Computed values

RPBE gives the W_i defect in Si2 W1 (#139) (remark: not checked against measurements; its lowest form is W on Si's site plus Si interstitial; may not be converged with the cell's size) an effective formation energy (stoichiometric crystal at 300 °C) of 9.00 eV and a binding energy (positive if they attract) (W on Si's site and Si interstitial) of 1.38 eV.